Task: estimate the r²SCAN result for CaV₄CoInSi (space group #51).
Answer: formation energy -0.4 eV/atom

Task: estimate the r²SCAN result for HgSn₂ (space group #191) (spin-restricted).
Answer: formation energy 0.1 eV/atom